Computed values

spinel zinc ferrite / a test of r²SCAN+U's magnetic order (no splitting calculated) / mean altermagnetic spin-splitting energy calculated with the HSE06 hybrid functional 0.000 eV